First-principles data

[r2SCAN] lintisite (Na3LiTi2Si4O14·2H2O): hole effective mass m_h* at 6° from the (100) normal = 15 m_0, m_h* (∥ b) = 18 m_0
[r2SCAN] Ba2LaAg5O6 [C2/m]: effective mass of holes at 14° to the a-axis = 0.89 m_0, effective mass of holes at 14° to the ab-plane normal = 1.9 m_0, m_h* (∥ b) = 14 m_0
[r2SCAN] tetragonal MgZnGeO4 [P4122, tetragonal]: basal-plane hole effective mass = 1.5 m_0, m_h* along c = 3.4 m_0
[r2SCAN] monoclinic LaYO2Se [P21/m, monoclinic]: m_h* (∥ b) = 0.36 m_0, hole effective mass at 2° from [101] = 2.0 m_0, hole effective mass at 7° from [10−1] = 3.8 m_0